formula; space group; system; method; remark; result
Ti2HgCdB3; P-3m1; (0001) surface; r2SCAN meta-GGA; on (0001), next to Hg; "dissociative adsorption barrier of gas-phase H2 (r2SCAN) 1.54 eV; DFT-r2SCAN transition-state energy for bond cleavage in H2 1.54 eV; final-state energy for H2 dissociation onto adjacent sites (r2SCAN) 1.30 eV"
orthorhombic HfGaGe(131) surface; Cmcm; -; r2SCAN meta-GGA; on (131), with the saddle 0.21 eV below the gas; dissociative adsorption barrier of gas-phase H2 (r2SCAN) 0 eV
Ir7CuGe8; Pm; (021) surface; r2SCAN meta-GGA; on the first side of (021), nearest to Ir; "dissociative adsorption barrier of gas-phase H2 (r2SCAN) 0.04 eV; DFT-r2SCAN transition-state energy for bond cleavage in H2 0.04 eV"
cubic magnesium silver antimonide (MgAgSb); F-43m; (100)-oriented surface; r2SCAN meta-GGA; on (100), nearest to Mg and Sb; "dissociative adsorption barrier of gas-phase H2 (r2SCAN) 0.81 eV; DFT-r2SCAN transition-state energy for bond cleavage in H2 0.81 eV"
tetragonal PbLa2S4(100) surface; I-42d; -; r2SCAN meta-GGA; on (100), nearest to Pb and S; "dissociative adsorption barrier of gas-phase H2 (r2SCAN) 1.22 eV; energy barrier for H2 dissociation from the molecularly adsorbed state (r²SCAN) 1.33 eV; DFT-r2SCAN transition-state energy for bond cleavage in H2 1.22 eV; final-state energy for H2 dissociation onto adjacent sites (r2SCAN) 0.76 eV"
orthorhombic SrLaSiO3N(001) surface; Pnma; -; r2SCAN meta-GGA; on (001), next to La, N and Sr; "dissociative adsorption barrier of gas-phase H2 (r2SCAN) 0.11 eV; energy barrier for H2 dissociation from the molecularly adsorbed state (r²SCAN) 0.19 eV; DFT-r2SCAN transition-state energy for bond cleavage in H2 0.11 eV; final-state energy for H2 dissociation onto adjacent sites (r2SCAN) -0.18 eV"
monoclinic NiCu11Ge4(010) surface; P21/m; -; r2SCAN meta-GGA; on (010), nearest to Ni; dissociative adsorption barrier of gas-phase H2 (r2SCAN) 0.06 eV
Ca2SnO4; Pbam; (111) surface; r2SCAN meta-GGA; on (111), with the saddle 0.01 eV below the gas; dissociative adsorption barrier of gas-phase H2 (r2SCAN) 0 eV
rhombohedral Ti2Nb4Cd4Al2C3(0001) surface; R-3m; -; r2SCAN meta-GGA; on (0001), nearest to Cd; "dissociative adsorption barrier of gas-phase H2 (r2SCAN) 1.46 eV; DFT-r2SCAN transition-state energy for bond cleavage in H2 1.46 eV"
rhombohedral ZrSnO3(0001) surface; R-3; -; r2SCAN meta-GGA; on (0001), next to O and Sn; "dissociative adsorption barrier of gas-phase H2 (r2SCAN) 1.06 eV; final-state energy for H2 dissociation onto adjacent sites (r2SCAN) 1.00 eV; DFT-r2SCAN transition-state energy for bond cleavage in H2 1.06 eV"
cubic Ni3ZnC(100) surface; Pm-3m; -; r2SCAN meta-GGA; on the NiZn side of (100), with the saddle 0.45 eV below the gas; dissociative adsorption barrier of gas-phase H2 (r2SCAN) 0 eV
rhombohedral Y4Bi3S(01-18) surface; R-3m; -; r2SCAN meta-GGA; on (01−18), next to Y; "dissociative adsorption barrier of gas-phase H2 (r2SCAN) 0.77 eV; energy barrier for H2 dissociation from the molecularly adsorbed state (r²SCAN) 0.97 eV; DFT-r2SCAN transition-state energy for bond cleavage in H2 0.77 eV; final-state energy for H2 dissociation onto adjacent sites (r2SCAN) 0.17 eV"